amorphous SiO2 on amorphous InGaZnO4, Zn atom (bonded to 5 O at 1.96 to 2.28 Å; 0.3 Å into the amorphous InGaZnO4 from the interface) in a stack
functional: HSE06 hybrid DFT
remark: one small model of the interface
ground-state intrinsic atomic orbital charge q_IAO of Zn: 1.55 e

H_i in a-Ga2O3, N = 180 atoms, sample 8, EF − E_CBM = 0, with respect to ½H2
functional: r2SCAN meta-GGA
remark: a learned potential made the glass; not checked against measurements; includes a lasting rearrangement of the glass
minimum formation energy across sites in the -1 charge state (O–H configuration with two electrons trapped nearby): 0.46 eV

first transition state in the aqueous cleavage of the Ge-S bond of Ge(OH)3-SGeH3 (a cluster model of sulfur-passivated germanium) by HF with H3O⁺, 3 further explicit waters, etchant at 1 mol/L, its parts already together, associative path; at this point: Ge-F forms and H transfer
functional: B3LYP-D4/C-PCM
d(Ge–S) for the bond to the leaving group: 2.206 Å
magnitude of the unstable-mode frequency: 179 cm^-1
bond-forming Ge–F distance: 2.285 Å
angle between the incoming and leaving groups at the reaction center: 80 degrees

MgO:Be (rock salt, 2 Be_Mg in 16 f.u.), one quasi-random cell, (111) film clamped to the lattice of TiN, space group P1, pseudocubic axes a ≤ b ≤ c
functional: DFT-LDA
remark: the same calculation in PBEsol on the r2SCAN+rVV10 structure missed its lab check
ε∞ along a: 3.15
ε∞ along b: 3.15
cc component of the high-frequency dielectric tensor ε∞: 3.17

the reaction RhCl2* → RhCl* + Cl* on Rh(211)
functional: rev-vdW-DF2
remark: this method puts whole depositions too far uphill
surface reaction energy ΔE, each adsorbate in its own cell: -0.36 eV

wurtzite GaN (space group P63mc), Sc on Ga's site next to a vacancy of N, net spin 1 μB at charge +2 and 0 μB at charge +1
functional: HISS
remark: such values missed their lab check
Franck–Condon relaxation energy in charge state +2 after a vertical transition from charge state +1: 0.90 eV
Huang–Rhys factor S for relaxation in charge state +2 from the geometry of charge state +1: 37
effective harmonic phonon energy of the q = +2 potential energy curve in the +2/+1 configuration coordinate diagram: 21 meV
Franck–Condon relaxation energy in charge state +1 after a vertical transition from charge state +2: 0.97 eV
Huang–Rhys factor S for relaxation in charge state +1 from the geometry of charge state +2: 36
effective harmonic phonon energy of the q = +1 potential energy curve in the +2/+1 configuration coordinate diagram: 24 meV

amorphous InGaZnO4 of low density (5.53 g/cm³), Zn atom (bonded to 4 O; 3.63 Å from the defect) at interstitial H (charge +1; as a hydroxyl; nearest metals Ga at 2.4 Å, In at 2.7 Å, Ga at 2.8 Å, Zn at 2.9 Å and In at 3.5 Å)
functional: LAK on r²SCAN geometries
remark: such values missed their lab check; a learned potential made the glass
⁶⁷Zn quadrupole coupling C_Q (eQV_zz/h): -20.9 MHz

Pca2_1 HfO2:(Gd,Si) with 6.25% Gd and 3.12% Si on the cation sublattice and 1.56% charge-compensating V_O on the O sublattice, unstressed, one Hf29Gd2SiO63 SQS, uniform polarization inversion, SA-type oxygen displacement across the cation planes, Pbcm structure on the path
functional: r²SCAN+rVV10
remark: not checked against measurements
polarization reversal barrier: 147.3 meV per formula unit
energy of the switched state referenced to the as-built state, dopants staying on the same sites: 12.9 meV per formula unit
spontaneous polarisation along c, taken as half the switched charge: 70.7 μC/cm²